Calculated properties

compound  symmetry  case  theory  remark  result
AgZn$_{2}$GaTe$_{4}$  I-42m, #121  -  r2SCAN+rVV10 and r2SCAN  -  polaron-renormalised hole mass 0.49 m_0
Rb$_{4}$HgF$_{7}$  C2/m, #12  -  r2SCAN shifted to the HSE06 gap  -  direct-transition absorption coefficient α(589 nm) 15 per μm
Cr$_{2}$RhN  R3m, #160  -  r2SCAN + spin-orbit coupling  -  magnetocrystalline anisotropy energy per unit volume 0.056 MJ/m³; magnetocrystalline anisotropy (MCA) 0.0078 meV per magnetic atom
FeNi$_{9}$Ga$_{2}$  P4/mmm, #123  -  r2SCAN + spin-orbit coupling  -  Fe orbital moment for magnetization along the c axis 0.050 Bohr magnetons; orbital moment per Fe atom (M ∥ a) 0.048 Bohr magnetons
Ti$_{2}$Rh$_{5}$Ir  Pbam, #55  -  r2SCAN  -  principal component of the electric field gradient at the iridium site -7.06 ×10²¹ V/m²; η of the EFG at Ir 0.16
Ca$_{4}$PtCu$_{3}$  Pmm2, #25  -  r2SCAN  -  principal component of the electric field gradient at the platinum site 13.8 ×10²¹ V/m²; η of the EFG at Pt 0.72
Na$_{2}$BiF$_{6}$  P4$_{2}$/mnm, #136  -  r2SCAN  -  hole effective mass m$_{h}$* in the (001) plane 22 m_0; c-axis hole mass m$_{h}$,c 15 m_0
Ba$_{2}$Pd$_{6}$AuP  C2/m, #12  197Au Mössbauer spectrum  r2SCAN  -  ΔE$_{Q}$(Au) -5.13 mm/s; principal component of the electric field gradient at the gold site -48.0 ×10²¹ V/m²; η of the EFG at Au 0.22
In4SbS8  Cm  -  r2SCAN+rVV10  -  P(E$_{F}$) 90 %
MnPdCu$_{4}$  C2/m, #12  -  r2SCAN + spin-orbit coupling  -  μ$_{orb}$ of Mn (spins ∥ b) 0.010 Bohr magnetons; μ$_{orb}$ of Pd (spins ∥ b) 0.011 Bohr magnetons; manganese orbital moment m$_{orb}$ for the [1 0 0.47] spin direction 0.011 Bohr magnetons; palladium orbital moment m$_{orb}$ for the [1 0 0.47] spin direction 0.015 Bohr magnetons
a-Ge$_{2}$Nb$_{2}$O$_{9}$/1L-WSe$_{2}$ interface  -  -  r2SCAN with hybrid band edges  a learned potential made the glass; this method failed its lab check  conduction band offset (insulator relative to the semiconductor) -0.094 eV
Ti$_{3}$RhIr$_{2}$  P4/mmm, #123  -  r2SCAN  -  principal component of the electric field gradient at the iridium site 3.98 ×10²¹ V/m²; η of the EFG at Ir 0.00; unsigned quadrupole coupling constant (QCC) of Ir 78.6 MHz; frequency of the uppermost Ir NQR line 39.3 MHz
Ba$_{3}$Ca$_{2}$Si$_{2}$N$_{6}$  C2/c, #15  -  r2SCAN + spin-orbit coupling  -  S$_{undoped}$(900 K) with DOS scattering -1074 μV K⁻¹
K3PmBi2Se6  C2/m  -  HSE06  4f levels left out  computed band-gap energy (incl. SOC) 1.98 eV; computed lowest direct bandgap including spin-orbit interaction 2.06 eV
CaMnSnO$_{4}$  Imma, #74  -  r2SCAN + spin-orbit coupling  -  Mn orbital moment for magnetization along the c axis 0.002 Bohr magnetons; orbital moment per Mn atom (M ∥ a) 0.001 Bohr magnetons
P42/mnm IrO2(100) on P-62m Pd2Si(10-10)  -  -  r2SCAN+rVV10  -  work of interfacial separation 2.59 J/m^2; shortest interatomic distance across the interface 1.66 Å; contact potential difference (CPD) 1.56 eV
CrP3O9  P21/c  at 600 K  r2SCAN+U  -  frequency ω at which the normalized cumulative κ$_{L}$ of 100 nm grains reaches 50% 77 cm-1; frequency ω at which the normalized cumulative κ$_{L}$ of 100 nm grains reaches 90% 347 cm-1
ZrO2  Pca21  Si on Zr's site, in the growth that favours it most  r2SCAN with HSE06 band edges  further charges may be stable  defect formation energy at the valence band maximum (q = +4) -1.01 eV; defect formation energy at the valence band maximum (q = +3) -0.28 eV; defect formation energy at the valence band maximum (q = +2) 0.49 eV; defect formation energy at the valence band maximum (q = +1) 1.67 eV
B$_{2}$S$_{3}$  P2$_{1}$/c, #14  -  r2SCAN+rVV10 and r2SCAN  -  Froehlich coupling parameter of the electron polaron 0.402; stabilisation energy of the electron polaron 36 meV; e⁻ polaron eff. mass 1.2 m_0
VCr2Ga  P42/mmc  -  r2SCAN  -  resistivity–mean free path product along the worst axis 26.5 ×10⁻¹⁶ Ω m²
Cu$_{2}$ZnGeSe$_{2}$S$_{2}$  Fmm2, #42  holes  HSE06 + spin-orbit coupling  -  S at carrier concentration 1e+18 cm⁻³ and T = 600 K 582 μV K⁻¹; S at carrier concentration 1e+19 cm⁻³ and T = 600 K 386 μV K⁻¹; S at carrier concentration 1e+20 cm⁻³ and T = 600 K 212 μV K⁻¹; S at carrier concentration 1e+21 cm⁻³ and T = 600 K 117 μV K⁻¹
Y$_{3}$Mg$_{3}$Ir$_{2}$Al  P-62m, #189  -  r2SCAN  -  principal component of the electric field gradient at the iridium site 12.4 ×10²¹ V/m²; η of the EFG at Ir 0.00; unsigned quadrupole coupling constant (QCC) of Ir 244 MHz; frequency of the uppermost Ir NQR line 122 MHz
Mo$_{2}$SbO$_{8}$  C2/m, #12  -  HSE06  -  computed bandgap 0.7 eV
Ca$_{2}$CrN$_{2}$  C2/m, #12  -  r2SCAN + spin-orbit coupling  -  magnetocrystalline anisotropy energy per unit volume 0.088 MJ/m³; magnetocrystalline anisotropy (MCA) 0.043 meV per magnetic atom